corundum-type Co4Nb2O9 | r2SCAN+U | NN Nb–O separation: 1.90 angstrom | NN Co–O separation: 2.02 angstrom